crystal	space group	case	theory	result
HfCrC	P3m1	-	MACE-MPA-0 (machine-learned potential)	ΔEf -0.28 eV per atom
1T-HfSe2	P-3m1	-1.6% uniaxial strain along [11-20]	r2SCAN+D3(BJ)	strain averaged over the two transverse directions 0.291 %